r2SCAN gives a (100)-oriented NbCuAl surface (No. 107) (slab thickness = 8.6 Å) a surface energy σ of 2.29 J/m².

PBEsol predicts that Pb$_\text{Si}$ in SiO$_{2}$ (No. 122) (1/16 substitution) has an energy of substitution of 7.41 eV.

r2SCAN gives a (10$\bar{1}$0)-oriented ZrOsAs surface (No. 189) (slab thickness = 22.7 Å) a surface energy σ of 2.10 J/m².

PBEsol+D3(BJ)+U predicts that a (100)-oriented ordered Mg$_{0.75}$Zn$_{0.25}$O surface (No. 44) (slab thickness = 5.2 Å) (remark: doubtful: it includes the strain energy of another functional's geometry) has a surface energy σ of 1.62 J/m².

HSE06 gives a (100)-oriented ordered Hg$_{0.5}$Zn$_{0.5}$S surface (No. 33) (slab thickness = 10.2 Å) a mean nearest-neighbour distance of 2.344 angstrom, a film thickness (nucleus to nucleus) of 8.575 angstrom and a smallest interatomic separation of 2.230 angstrom.

PBEsol predicts that CuBSTe (No. 24) has an E$_{form}$ of -0.07 eV per atom.

LDA gives Cd$_\text{Al}$ (next to 6 Al, 4 Ni and 4 Ru) in RuRhNiAl$_{3}$ (No. 99) (1/12 substitution) (remark: doubtful: it includes the strain energy of another functional's geometry) an energy of substitution of 2.25 eV.

PBEsol+DMFT predicts that Fe5Al3 (Im-3m) has a largest persistent d-electron local moment in the paramagnet of 2.326 μB and a maximum instantaneous local moment of a d shell of 2.617 μB.

PBEsol predicts that Sr$_{12}$Si$_{3}$GeO$_{4}$ (No. 6) (remark: doubtful: the gap is so narrow that the bands may be inverted) has an electron effective mass of 0.12 m_0.

PBEsol predicts that the (100) surface of Ni7Ge2Si (I4/mmm) (5.4 Å film) has a surface energy σ of 1.92 J/m².

r2SCAN predicts that the (100) surface of Ti5Zn2Al (I4/mmm) (4.0 Å film) has an electron work function of 3.79 eV.

HSEsol predicts that a (010)-oriented La$_{6}$CuSe$_{5}$ surface (No. 12) (slab thickness = 12.7 Å) (remark: doubtful: it includes the strain energy of another functional's geometry) has a surface energy σ of 0.96 J/m².